Simulation summary

Ba2Rh2In (space group Immm)
functional: r2SCAN meta-GGA
NN Rh–Rh separation: 2.73 Å
distance between the nearest rhodium and indium atoms: 2.76 Å
distance between the nearest barium and rhodium atoms: 3.25 Å

W2MoAl4Ge2 (space group C2)
functional: r2SCAN meta-GGA
NN Al–Al separation: 2.60 Å
distance between the nearest molybdenum and germanium atoms: 2.60 Å
distance between the nearest aluminum and germanium atoms: 2.62 Å
distance between the nearest tungsten and germanium atoms: 2.62 Å

ScMgIrPt (space group P4mm)
functional: r2SCAN meta-GGA
distance between the nearest magnesium and iridium atoms: 2.73 Å
distance between the nearest magnesium and platinum atoms: 2.74 Å
distance between the nearest scandium and iridium atoms: 2.74 Å

Sc2ReSi2 (space group P4/mbm)
functional: r2SCAN meta-GGA
NN Si–Si separation: 2.39 Å
distance between the nearest rhenium and silicon atoms: 2.56 Å
distance between the nearest scandium and silicon atoms: 2.64 Å

YSc3As4 (space group Cmmm)
functional: r2SCAN meta-GGA
distance between the nearest scandium and arsenic atoms: 2.73 Å
distance between the nearest yttrium and arsenic atoms: 2.84 Å

BaSr14La (space group P4/mmm)
functional: r2SCAN meta-GGA
distance between the nearest strontium and lanthanum atoms: 4.09 Å
NN Sr–Sr separation: 4.10 Å
distance between the nearest barium and strontium atoms: 4.23 Å

KCaVCl6 (space group P-31c)
functional: r2SCAN+U+rVV10
distance between the nearest vanadium and chlorine atoms: 2.40 Å
distance between the nearest calcium and chlorine atoms: 2.72 Å
distance between the nearest potassium and chlorine atoms: 3.07 Å

Ag2Ni2TeO6 (space group C2/m)
functional: r2SCAN+U
distance between the nearest tellurium and oxygen atoms: 1.95 Å
distance between the nearest nickel and oxygen atoms: 2.07 Å
distance between the nearest silver and oxygen atoms: 2.41 Å

YbHAt (space group P4/nmm)
functional: r2SCAN+rVV10
distance between the nearest ytterbium and hydrogen atoms: 2.30 Å
distance between the nearest ytterbium and astatine atoms: 3.31 Å

BaInSn (space group Imm2)
functional: r2SCAN meta-GGA
distance between the nearest indium and tin atoms: 2.90 Å
distance between the nearest barium and indium atoms: 3.50 Å

P2S3 (space group Pmn21)
functional: r2SCAN+rVV10
distance between the nearest phosphorus and sulfur atoms: 2.12 Å

Tm3Fe4Ge4 (space group Immm)
functional: r2SCAN meta-GGA
NN Fe–Fe separation: 2.41 Å
distance between the nearest iron and germanium atoms: 2.47 Å
distance between the nearest thulium and germanium atoms: 2.88 Å

C12H16F6N2O4V2 (space group P-1)
functional: r2SCAN+rVV10
distance between the nearest vanadium and fluorine atoms: 1.91 Å

Ta3Cr (space group Immm)
functional: r2SCAN meta-GGA
distance between the nearest tantalum and chromium atoms: 2.63 Å

Ba4Cu3Au (space group Pmm2)
functional: r2SCAN meta-GGA
NN Cu–Cu separation: 2.53 Å
distance between the nearest copper and gold atoms: 2.69 Å
distance between the nearest barium and copper atoms: 3.23 Å
distance between the nearest barium and gold atoms: 3.37 Å

Ag5Zn2Al (space group Pbam)
functional: r2SCAN meta-GGA
distance between the nearest silver and aluminum atoms: 2.70 Å
distance between the nearest silver and zinc atoms: 2.76 Å